Simulation summary

compound  symmetry  case  theory  remark  phonon-scattering resonance frequency f_res [THz]
zinc-blende InP  F-43m  Sc on In's site, neutral  r2SCAN + T-matrix  not checked against measurements  2.9
silicon-I  -  Sn_Si center, neutral  r2SCAN + T-matrix  not checked against measurements  2.6
3C-silicon carbide  -  Zn_C center, charge +1, 3 unpaired electrons  HSE06 (partly with r2SCAN force constants) + T-matrix  not checked against measurements; the defect's scattering is probably a little low; a weak resonance can come from the cell's size; leaves out scattering by the defect's spin or reorientation; from a small supercell, whose images affect the defect strongly  4.0
wurtzite aluminum nitride  P63mc  Ni_Al center, neutral, 3 unpaired electrons  PBEsol (partly with r2SCAN force constants) + T-matrix  not checked against measurements; leaves out scattering by the defect's spin or reorientation  5.0
cubic boron nitride  -  Cr_B center, charge +1, 2 unpaired electrons  r2SCAN + T-matrix  not checked against measurements; the defect's scattering is probably a little low; a weak resonance can come from the cell's size; leaves out scattering by the defect's spin or reorientation  7.1
zinc-blende aluminum phosphide  F-43m  vacancy on the P sublattice, charge +1  r2SCAN + T-matrix  not checked against measurements; the defect's scattering is probably a little low; a weak resonance can come from the cell's size; a lower structure may have been missed; this charge state may not be the stable one; rough, as an atom is too loosely held to be harmonic  2.1
ZB gallium arsenide  -  Au_Ga center, charge -2  HSE06 (partly with r2SCAN force constants) + T-matrix  not checked against measurements; the defect's scattering is probably a little low; a weak resonance can come from the cell's size; from a small supercell, whose images affect the defect strongly  1.3
diamond (carbon)  -  Fe_i center, charge -2  HSE06 (partly with r2SCAN force constants) + T-matrix  not checked against measurements; from a small supercell, whose images affect the defect strongly  8.1
cubic boron arsenide  -  Sb_As center, neutral  PBEsol (partly with r2SCAN force constants) + T-matrix  not checked against measurements  3.8
diamond-cubic germanium  -  Cd_Ge center, charge -2  HSE06 (partly with r2SCAN force constants) + T-matrix  not checked against measurements  1.7
wurtzite gallium nitride  -  Se_N center, charge +1  HSE06 (partly with r2SCAN force constants) + T-matrix  not checked against measurements; the defect's scattering is probably a little low; a weak resonance can come from the cell's size  3.3
rock-salt magnesium oxide  -  As_O center, charge +1, 2 unpaired electrons  PBEsol (partly with r2SCAN force constants) + T-matrix  not checked against measurements; the defect's scattering is probably a little low; a weak resonance can come from the cell's size; leaves out scattering by the defect's spin or reorientation  3.7
zinc-blende GeSi  -  In_Si center, ordered model, charge -1  PBEsol (partly with r2SCAN force constants) + T-matrix  not checked against measurements; the real, disordered material conducts heat much less well  1.8
B4 zinc oxide  -  As_Zn center, charge +3  HSE06 (partly with r2SCAN force constants) + T-matrix  not checked against measurements; the defect's scattering is probably a little low; a weak resonance can come from the cell's size  2.2
ZB indium arsenide  -  Cu_i center, charge +1  PBEsol (partly with r2SCAN force constants) + T-matrix  not checked against measurements; the defect's scattering is probably a little low; a weak resonance can come from the cell's size; the host's gap nearly or wholly closes in this functional  2.4
corundum (alumina)  -  Ba_Al center, charge -1, Ba relaxed off the site  HSE06 (partly with r2SCAN force constants) + T-matrix  not checked against measurements; the defect's scattering is probably a little low; a weak resonance can come from the cell's size  3.8